Simulation summary

Within r²SCAN+rVV10, a missing O atom near the interface of SiO$_{2}$ with 4H-SiC(11-20) (5.0 Å into the amorphous SiO2 from interface 1, total charge 0, reaction: Si-Si + H2 → Si-H + H-Si) (remark: one path at one site in one model; not checked against measurements) is found to have a forward barrier of 1.88 eV, a reverse barrier of 2.97 eV and a reaction energy (final less initial state) of -1.08 eV.
a Ge dangling bond, two Ge and one Si backbonds, near the SiO$_{2}$/Si$_{0.25}$Ge$_{0.75}$(001) interface with relaxed Si$_{0.25}$Ge$_{0.75}$ (0.5 Å into the Si0.25Ge0.75 from interface 2, total charge 0, reaction: Ge• + HCl → Ge-Cl + H) was studied in LC-ωPBE (remark: one path at one site in one model; the released atom ends up bonded, not free; an end point may not be fully relaxed; more than one step, with one saddle converged; the path dips below its start; the reactants have a lower arrangement; not checked against measurements), where its forward barrier equals 0.70 eV.
V_O near the SiO$_{2}$/Si(001) interface, model 3 (5.7 Å into the amorphous SiO2 from interface 1, total charge +1, reaction: Si-H-Si → Si-Si + H on a nearby anion) was studied in r2SCAN meta-GGA (remark: one path at one site in one model; not checked against measurements), where its forward barrier equals 2.49 eV, its reverse barrier equals 1.76 eV and its reaction energy (final less initial state) equals 0.73 eV.
a regular Si-N bond near the Si$_{3}$N$_{4}$/Si(001) interface (1.8 Å into the amorphous Si3N4 from interface 1, total charge 0, reaction: among the atoms of Si-N + H2, a step that breaks H-H and forms Si-H, Si-H and N-H) was studied in r²SCAN+rVV10 (remark: one path at one site in one model; a more direct path may be much lower; not checked against measurements), where its forward barrier equals 1.67 eV and its reverse barrier equals 0.54 eV.
a vacant O site near the interface of (001)-oriented monoclinic HfO$_{2}$ on amorphous SiO$_{2}$ (0.8 Å into the monoclinic HfO2 from interface 2, total charge 0, reaction: among the atoms of the O vacancy + H2, a step that forms Hf-H) was studied in HISS (remark: one path at one site in one model; a more direct path may be much lower; the start was held apart, and is no minimum; a doubtful saddle; no saddle lies above both ends; not checked against measurements), where its forward barrier equals 0.00 eV.
an O vacancy near the interface of HfO$_{2}$ on SiO$_{2}$ on Si(110) (0.5 Å into the amorphous SiO2 from interface 1, the upper (110) face of Si against SiO2, total charge 0, reaction: Si-Si + HF → Si-F + H-Si) was studied in HISS (remark: one path at one site in one model; not checked against measurements), where its forward barrier equals 0.33 eV, its reverse barrier equals 2.79 eV and its reaction energy (final less initial state) equals -2.46 eV.